First-principles data

Crystal  Case  Method  Remark  Thermodynamically stable charge state for EF at the In₀.₅Ga₀.₅As valence band maximum [e]  Thermodynamically stable charge state at EF = E_CBM in In₀.₅Ga₀.₅As [e]
O on As's site with added H near the interface of Al2O3 on As-terminated In0.5Ga0.5As(001)  4.4 Å beneath the top (001) surface of In₀.₅Ga₀.₅As, As-terminated, in contact with Al₂O₃, interface 1  TASK  one site in one model; shallow levels aren't counted; its depth differs with its charge  2  0.00